Crystal & Space group & Case & Theory & Remark & Result \\
\hline
BaSrCdPBi & Cmc2$_{1}$, no. 36 & (100) slab, 4.6 Å slab & DFT-HSE06 & - & E$_{surf}$ 0.61 J m-2 \\
h-tungstic oxide & P6$_{3}$/mcm, no. 193 & $\mathrm{P_{O}}$ center (next to 1 W), 1 in every 18 substituted & DD-r2SCANH & - & theoretical electronic gap between occupied and empty levels 1.555 eV; net spin magnetization integrated over the cell 1 μ_B; max. atomic spin moment m$_{s}$ 0.362 μ_B \\
intermetallic Ru$_{3}$Ni & P$\bar{6}$m2, no. 187 & (11$\bar{2}$0) slab, 5.3 Å slab & EV93 & - & theoretical VBM–CBM gap 0.00 eV \\
TaMoCN & P3m1 & - & DFT-PBEsol & - & average DOS within approximately ±0.4 eV of the Fermi level 0.317 states/eV per atom \\
At2Br & C2 & sheet, 4 layers & DFT (LDA) & - & cleavage energy E$_{cl}$ 0.16 J m-2 \\
Sr$_{5}$S$_{4}$Se & C2/m, no. 12 & (100) slab, 12.3 Å slab & r2SCAN+D3(BJ)-ATM & - & E$_{surf}$ 1.34 J m-2 \\
TiSe$_{2}$ (titanium diselenide) & C2/m, no. 12 & $\mathrm{In_{Ti}}$ center, 1 in every 12 substituted & HSEsol & - & average DOS within approximately ±0.4 eV of the Fermi level 0.128 states/eV per atom \\
Cu2ZnSnS4 & I-4 & Na substituting for Zn, 1 in 4 & DFT-HSE06 & doubtful: it includes the strain energy of another functional's geometry & ΔE$_{sub}$ 0.98 eV \\
cubic NpPd$_{3}$ & - & neutral $\mathrm{V_{Pd}}$ center, supercell size: 32 atoms & DFT-r2SCAN & - & average DOS within approximately ±0.4 eV of the Fermi level 0.957 states/eV per atom; net spin magnetization integrated over the cell 0.000 μ_B; max. atomic spin moment m$_{s}$ 3.679 μ_B \\
intermetallic SrPd$_{2}$In & R$\bar{3}$m, no. 166 & (11$\bar{2}$0) slab, 11.5 Å slab & SevenNet-0 (machine-learned potential) & - & E$_{surf}$ 0.72 J m-2 \\
SrMnNiAs2 & I-4m2 & - & SevenNet-l3i5 (machine-learned potential) & - & G$_{H}$ 18.36 GPa; E$_{Hill}$ 49.09 GPa; single-crystal elastic constant C11 95.68 GPa; single-crystal elastic constant C12 30.41 GPa; single-crystal elastic constant C13 44.88 GPa; single-crystal elastic constant C33 47.48 GPa \\
Sb$_{6}$S$_{2}$Te$_{7}$ & C2/m, no. 12 & - & DFT-PBEsol & - & average volume per atom 30.1 Å³/atom \\
La8GeP3Te4 & R-3m & S substituting for Te (site 1 of 2), 1 in 8 & r2SCAN-L & - & average DOS within approximately ±0.4 eV of the Fermi level 0.384 states/eV per atom \\
intermetallic TiTaW$_{2}$ & F$\bar{4}$3m, no. 216 & (110) slab, 11.2 Å slab & r2SCAN+SOC & - & E$_{surf}$ 2.75 J m-2 \\
In$_{4}$P$_{3}$Sb & P1, no. 1 & neutral $\mathrm{V_{In}}$ center (site 2 of 4), 32-atom supercell, elemental reference states & r2SCAN+D3(BJ) & - & energy of formation 2.62 eV \\
V3Al & Pm-3n & As substituting for Al, 25% As & TASK & - & average DOS within approximately ±0.4 eV of the Fermi level 1.033 states/eV per atom; spin polarization near E$_{F}$ -24.85 %; net spin magnetization integrated over the cell 5.801 μ_B; max. atomic spin moment m$_{s}$ 0.409 μ_B \\
CoI$_{2}$O$_{6}$ & P2$_{1}$, no. 4 & - & DFT-PBEsol & - & average volume per atom 14.0 Å³/atom \\
intermetallic Mn$_{3}$Co$_{2}$Pt$_{2}$Ni$_{5}$ & Pm, no. 6 & $\mathrm{Au_{Pt}}$ center (next to 4 Co, 4 Mn, 2 Ni and 2 Pt), 1 in every 4 substituted & GAM & doubtful: it includes the strain energy of another functional's geometry & ΔE$_{sub}$ 0.67 eV \\
intermetallic RhPdZnAl & P4mm, no. 99 & (110) slab, 6.4 Å slab & BLYP & doubtful: it includes the strain energy of another functional's geometry & E$_{surf}$ 1.05 J m-2 \\
Co3Zn & R-3m & (11-20) surface, 5.0 Å film & PBEsol+DMFT & - & long-time d-shell moment in the paramagnet (maximum over sites) 1.263 μ_B; largest equal-time local magnetic moment of any d shell 1.748 μ_B; quasiparticle mass renormalization 2.813 \\
Ti6C2N & P42/mnm & (100) surface, 9.9 Å film & DFT-PBEsol & - & electron work function 2.95 eV \\
Nb2CrMn3Ru6 & C2/m & - & DFT-r2SCAN & doubtful: it includes the strain energy of another functional's geometry & ΔE$_{mix}$ vs. P4/mmm NbMnRu$_{2}$ and P4/mmm CrMnRu$_{2}$ 2.538 meV atom⁻¹ \\
intermetallic YPdAuIn & F$\bar{4}$3m, no. 216 & (110) slab, 4.8 Å slab & DFT-r2SCAN & doubtful & average DOS within approximately ±0.2 eV of the Fermi level 0.580 states/eV per atom \\
Ga$_{8}$Se$_{3}$S$_{5}$ & P3m1, no. 156 & neutral $\mathrm{V_{S}}$ center (site 2 of 5), 48-atom supercell, elemental reference states & DFT (LDA) & doubtful: it includes the strain energy of another functional's geometry & energy of formation 3.44 eV \\